Computed values

Formula & Symmetry & Functional & Cell volume per atom [A^3/atom] \\
\hline
ZrSe2 & Pca21 & r2SCAN & 23.4 \\